DFT results

1. vanadium disilicide (VSi$_2$) (P6$_2$22, hexagonal), antisite mixing between the sublattices, LRO parameter S = 0.50 (S = 1 ordered, S = 0 random), ferromagnetic starting moments, static lattice, direction-averaged: r²SCAN + Kubo-Greenwood on PBEsol geometries (remark: not checked against measurements; the host has few or slow carriers, so it may be off severalfold; the lattice partly rebuilt itself on relaxing; a cell changed shape, which a film might not allow; this functional tends to overestimate metals' moments) spin-up residual resistivity (spin parallel to the initial moments) 420 μΩ-cm, ρ$_0$↓ (↓ = spin antiparallel to the starting moments) 410 μΩ-cm
2. molybdenum disilicide (MoSi$_2$) (I4/mmm, tetragonal), antisite mixing between the sublattices, LRO parameter S = 0.90 (S = 1 ordered, S = 0 random), ferromagnetic starting moments, static lattice, direction-averaged: r²SCAN + Kubo-Greenwood on PBEsol geometries (remark: not checked against measurements; the true value may be far higher, owing to localization; the host has few or slow carriers, so it may be off severalfold; this functional tends to overestimate metals' moments; relaxed without spin) spin-up residual resistivity (spin parallel to the initial moments) 950 μΩ-cm, ρ$_0$↓ (↓ = spin antiparallel to the starting moments) 960 μΩ-cm
3. osmium monosilicide (OsSi) (Pm-3m, cubic), antisite mixing between the sublattices, LRO parameter S = 0.75 (S = 1 ordered, S = 0 random), ferromagnetic starting moments, static lattice, direction-averaged: r²SCAN + Kubo-Greenwood on PBEsol geometries (remark: not checked against measurements; the true value may be far higher, owing to localization; run without spin, though such a defect may be magnetic; spin-orbit coupling, which is left out, would probably raise it; the lattice partly rebuilt itself on relaxing; this functional tends to overestimate metals' moments; relaxed without spin) spin-up residual resistivity (spin parallel to the initial moments) 670 μΩ-cm, ρ$_0$↓ (↓ = spin antiparallel to the starting moments) 670 μΩ-cm
4. cobalt aluminide (CoAl) (Pm-3m, cubic), randomly located carbon interstitial defects (C_i), concentration of 6.1 per 100 lattice sites, magnetic moments initialized parallel, no lattice vibrations, isotropic average: LDA + Kubo-Greenwood on PBEsol geometries (remark: not checked against measurements; functionals differ widely on it; not fully relaxed) spin-up residual resistivity (spin parallel to the initial moments) 220 μΩ-cm, ρ$_0$↓ (↓ = spin antiparallel to the starting moments) 300 μΩ-cm
5. cobalt (Co) (P6$_3$/mmc, hexagonal), randomly located boron interstitial defects (B_i), concentration of 3.1 per 100 lattice sites, magnetic moments initialized parallel, no lattice vibrations, isotropic average: PBEsol + Kubo-Greenwood (remark: not checked against measurements; the extrapolation to zero broadening is over 20% unsure; functionals differ widely on it) spin-up residual resistivity (spin parallel to the initial moments) 13 μΩ-cm, ρ$_0$↓ (↓ = spin antiparallel to the starting moments) 42 μΩ-cm
6. ruthenium aluminide (RuAl) (Pm-3m, cubic), randomly distributed substitutional Ru on Al sites, defect concentration 24% on the Al sublattice, 11.8 per 100 sites overall, FM starting configuration, frozen lattice, orientationally averaged: r²SCAN + Kubo-Greenwood on PBEsol geometries (remark: this functional tends to overestimate metals' moments) spin-up residual resistivity (spin parallel to the initial moments) 300 μΩ-cm, ρ$_0$↓ (↓ = spin antiparallel to the starting moments) 260 μΩ-cm
7. molybdenum (Mo) (Im-3m, cubic), randomly distributed substitutional Mn on Mo sites, concentration of 3.0 per 100 lattice sites, magnetic moments initialized parallel, no lattice vibrations, isotropic average: r²SCAN + Kubo-Greenwood on PBEsol geometries (remark: functionals differ widely on it; this functional tends to overestimate metals' moments) spin-up residual resistivity (spin parallel to the initial moments) 33 μΩ-cm, ρ$_0$↓ (↓ = spin antiparallel to the starting moments) 9.3 μΩ-cm
8. iron disilicide (FeSi$_2$) (P4/mmm, tetragonal), randomly distributed Si vacancies, defect concentration 9% on the Si sublattice, 6.2 per 100 sites overall, FM starting configuration, frozen lattice, orientationally averaged: PBEsol + Kubo-Greenwood (remark: may be somewhat high, as the method gives the perfect crystal a resistivity too; the host has few or slow carriers, so it may be off severalfold; not fully relaxed) spin-up residual resistivity (spin parallel to the initial moments) 280 μΩ-cm, ρ$_0$↓ (↓ = spin antiparallel to the starting moments) 310 μΩ-cm
9. trinickel aluminide (Ni$_3$Al) (Pm-3m, cubic), randomly located oxygen interstitial defects (O_i), concentration of 5.8 per 100 lattice sites, magnetic moments initialized parallel, no lattice vibrations, isotropic average: r²SCAN + Kubo-Greenwood on PBEsol geometries (remark: not checked against measurements; any ferromagnetism of this host is weak, and may not be real; this functional tends to overestimate metals' moments) spin-up residual resistivity (spin parallel to the initial moments) 280 μΩ-cm, ρ$_0$↓ (↓ = spin antiparallel to the starting moments) 220 μΩ-cm
10. ruthenium (Ru) (P6$_3$/mmc, hexagonal), randomly distributed substitutional Co on Ru sites, concentration of 3.1 per 100 lattice sites, magnetic moments initialized parallel, no lattice vibrations, isotropic average: LDA + Kubo-Greenwood on PBEsol geometries (remark: functionals differ widely on it) spin-up residual resistivity (spin parallel to the initial moments) 6.3 μΩ-cm, ρ$_0$↓ (↓ = spin antiparallel to the starting moments) 6.2 μΩ-cm
11. titanium trialuminide (Al$_3$Ti) (I4/mmm, tetragonal), antisite mixing between the sublattices, D022 ordering, S = 0.75 on a scale where 1 is full order and 0 complete disorder, spin-polarized from parallel moments, frozen ions, averaged over all directions: r²SCAN + Kubo-Greenwood on PBEsol geometries (remark: not checked against measurements; this functional tends to overestimate metals' moments; relaxed without spin) spin-up residual resistivity (spin parallel to the initial moments) 320 μΩ-cm, ρ$_0$↓ (↓ = spin antiparallel to the starting moments) 320 μΩ-cm
12. cobalt monosilicide (CoSi) (P2$_1$3, cubic), antisite mixing between the sublattices, LRO parameter S = 0.90 (S = 1 ordered, S = 0 random), ferromagnetic starting moments, static lattice, direction-averaged: LDA + Kubo-Greenwood on PBEsol geometries (remark: not checked against measurements; unreliable and perhaps mostly an artifact, as the method gives even the perfect crystal a sizable resistivity; the host has few or slow carriers, so it may be off severalfold) spin-up residual resistivity (spin parallel to the initial moments) 720 μΩ-cm, ρ$_0$↓ (↓ = spin antiparallel to the starting moments) 620 μΩ-cm